Simulation summary

According to DFT-PBE, rhombohedral AgBiO₂ (space group R3̄m) has an elastic stiffness constant C44 of 9.24 GPa, a Poisson's ratio (Hill) of 0.395, a longitudinal sound speed in the polycrystalline material of 3.853 km s⁻¹, a transverse wave speed c_T in a polycrystalline solid of 1.606 km s⁻¹ and an elastic Debye temperature θ_D of 202.9 K. According to DFT-PBE, Ga4P2AsSb (space group P3m1) (remark: doubtful) has an elastic stiffness constant C44 of 31.05 GPa, a Poisson's ratio (Hill) of 0.306 and a Vickers hardness (empirical model) of 4.083 GPa.